Calculated properties

crystal; space group; theory; magnetic-moment-induced volume change ΔV/V [%]; magnetic deformation parameter (Σ_M) [%]
cubic perovskite strontium cobaltate; -; r2SCAN; 2.93; 0.56
rhombohedral Co₃Ni₃Pt₂; R3̄m, No. 166; r2SCAN; 3.75; 0.74